First-principles data

Formula; Symmetry; Case; Functional; Remark; Result
homogeneous gas reaction in which PtF6 and SiH2Cl2 swap ligands to yield PtHF5 and SiHCl2F; -; -; CCSD(T)//ωB97X-D3(BJ); "not checked against measurements; a large T1 diagnostic; a species has a lower, rearranged form; strong spin-orbit coupling is left out"; 298 K reaction enthalpy -235.1 kJ mol⁻¹
reaction 1/2 [Cu(Me-amd)]2(g) + 1/2 H2(g) → Cu(s) + HMe-amd(g); -; HMe-amd: N,N'-dimethylacetamidine, Me-amd: N,N'-dimethylacetamidinate; CCSD(T) with measured sublimation enthalpies; -; ΔH_rxn(298 K) -0.18 eV
hexagonal Zr; P63/mmc; sheared along [1-100] on (0001), cell otherwise free to relax; r2SCAN; -; "strain energy at 1.4% shear strain 0.5 meV per atom; strain energy at 3.5% shear strain 3.0 meV per atom; strain energy at 7% shear strain 11.6 meV per atom; strain energy at 10.5% shear strain 24.9 meV per atom; strain energy at 14% shear strain 41.7 meV per atom; strain energy at 15.8% shear strain 51.1 meV per atom"
*CH3CHCHC → *CH2CHCHC + *H on the Al/Ru-terminated RuAl(110) facet; -; -; harmonic transition-state theory on rev-vdW-DF2; this method missed its lab check on barriers; "log10 of the forward rate constant in s⁻¹ at 200 °C 7.6; log10 of the forward rate constant in s⁻¹ at 300 °C 8.3; log10 of the forward rate constant in s⁻¹ at 400 °C 8.9; log10 of the backward rate constant in site⁻¹ s⁻¹ at 300 °C and unit coverages 6.8"
In-Ga-Zn oxide (amorphous, 1:2:1 metal atomic ratio); -; 18 In atoms, pristine, quenched model 7; r²SCAN with semicore states; "such values missed their lab check, which had only other elements; a learned potential made the glass"; "average absolute nuclear quadrupole coupling constant C_Q of ¹¹⁵In across all sites 213 MHz; ¹¹⁵In QCC C_Q (mean magnitude over the 6 atoms with an oxygen coordination number of 5) 224 MHz; ¹¹⁵In QCC C_Q (mean magnitude over the 11 atoms with an oxygen coordination number of 6) 211 MHz"
the intermediate in the aqueous cleavage of the Ge-O bond of Ge(OH)3-OSiH3 (a cluster model of SiGe's oxide) by F⁻; -; "1 further explicit water, etchant at 1 mol/L, associative path; at this point: adduct"; ωB97M-V/SMD//B3LYP-D4; -; "Wiberg bond order (WBO) of the germanium–oxygen bond to the leaving group 0.54; IAO net charge q(Ge) of the central atom 1.75 e; q_IAO(leaving O) -1.00 e; Wiberg bond index of the newly formed Ge–F bond 0.47"
stepped V(110) surface with a single Mn adatom at a close-packed step; -; -; PBEsol; "the same calculation in r2SCAN+rVV10 missed its lab check on barriers; a lower route may have been missed; the program warned about an electronic state; functionals disagree on its spin"; barrier for adatom descent by rolling over the step edge, from the upper-edge site 1.221 eV
β-Si3N4(0001) with 6.0 F and 6.0 NH per nm²; -; "etch step (*N)2SiF2 + HF(g) + H2O(g) → (*N)SiF3 + *NH + H2O(g) (HF breaking the Si-N back bond, with H2O as the proton's relay; once the site has reacted with 1 HF; the site also has a dative bond to *NH2), 1.50 nm² cell"; r²SCAN+rVV10; other bonds change too; "bond length d_Si–F in the product for the bond formed in the reaction 1.59 Å; bond length d_N–H in the product for the bond formed in the reaction 1.01 Å"
non-crystalline In-Zn oxide of metal composition In:Zn = 1:5; -; "O atom (neighbours Zn at 1.94 Å (which has 4 O), Zn at 1.99 Å (4 O), In at 2.11 Å (5 O), In at 2.30 Å (5 O); 2.43 Å from the defect) at an O vacancy holding one H (charge +1; as H on metal; the missing O was bonded to 2 In and 2 Zn; nearest metals Zn at 2.0 Å, In at 2.2 Å, Zn at 2.3 Å, In at 2.4 Å and In at 2.8 Å)"; r²SCAN ΔSCF; "not checked against measurements; a learned potential made the glass; without the cell's charged background, about 0.2 eV higher per unit of positive charge"; O 1s BE shift vs. mean O BE of the defect-free film 0.32 eV
TiN(100) with one N at 4.3 Å depth replaced by Pt; -; -; RPBE on rescaled rev-vdW-DF2 geometries; the same calculation in rev-vdW-DF2 missed its lab check on pure metals; ΔE_sub for Pt replacing N, bulk Pt and gas-phase NH3 − 3/2 H2 references 5.54 eV
bare w-ZnO(10-10); -; "F atom (bonded to Mo; F-Mo 1.83 Å; one of 2 alike) of intact adsorbed MoF6, at a coverage of 0.75/nm²"; HSE06 ΔSCF on r²SCAN+rVV10 geometries; "not checked against measurements; at best metastable, as a reacted form is lower; a bond of the surface opens; less sure, as electrons probably drifted into a level that the hole pulls down"; F 1s binding energy shift relative to F bonded to Mo in gas-phase MoF6 -2.84 eV
amorphous SiO2 surface with a coverage of 4.1 OH/nm²; -; "etch step (*O)SiF3 + HCl(g) + NH3(g) → *OH + NH3(g) + SiClF3(g) (HCl breaking the last Si-O back bond, with NH3 as the proton's relay; once the site has reacted with 2 HF), initial coordination shell of the reacting Si: 3 F at 1.56, 1.57 and 1.57 Å plus 1 O at 1.60 Å, scissile bond 1.60 Å, supercell area 1.45 nm²"; r²SCAN+rVV10; "one patch of a glass that a learned potential made; one site of one small amorphous model; the saddle covers only a later part of the step; the surface is metastable, as it has a lower form"; zero-point energy correction to the TS energy with respect to the isolated reactants 0.20 eV